DFT results

Task: estimate the r2SCAN+rVV10 result for (H3O)2MnF6 [P321].
Answer: formation energy -1.81 eV per atom

Task: estimate the r2SCAN+D3 result for Ti<sub>3</sub>N<sub>3</sub>Br<sub>2</sub>Cl [Pmm2, No. 25].
Answer: formation energy -1.69 eV per atom

Q: What does r2SCAN give for BaPd3Sn2 [P6mm]?
A: The formation energy is -0.66 eV per atom.

Task: estimate the HSE06+D3 result for CuKSe [P6<sub>3</sub>/mmc, No. 194].
Answer: formation energy -0.84 eV per atom

Task: estimate the r2SCAN+rVV10 result for PtBe<sub>2</sub>Cs<sub>2</sub>Se<sub>4</sub> [C2/m, No. 12] (NM calculation).
Answer: formation energy -1.03 eV per atom

Q: What does r2SCAN give for SnCo<sub>2</sub>U<sub>2</sub> [P4/mbm, No. 127]?
A: The formation energy is -0.14 eV per atom.

Q: What does PBE give for Cu6Fe2SnS8 [P-4m2]?
A: The formation energy is -0.35 eV per atom.

Task: estimate the r2SCAN result for Ba2ThO4 [P21/c] (no spin).
Answer: formation energy -3.37 eV per atom

Q: What does r2SCAN+rVV10 give for Bi<sub>2</sub>Eu<sub>4</sub>O [I4/mmm, No. 139]?
A: The formation energy is -1.72 eV per atom.

Q: What does r2SCAN give for Sn<sub>4</sub>Pd<sub>2</sub>NiCo [P2/m, No. 10]?
A: The formation energy is -0.23 eV per atom.

Q: What does PBE give for TaNaCl<sub>6</sub> [R-3, No. 148]?
A: The formation energy is -1.51 eV per atom.
Measurements on TaNaCl6 (phase not stated) find a formation enthalpy of -1288.6 kJ/mol, or -1.6694 eV/atom (single crystal, 298 K).

Q: What does r2SCAN+rVV10 give for Y<sub>2</sub>Se<sub>3</sub> [Fddd, No. 70]?
A: The formation energy is -2.19 eV per atom.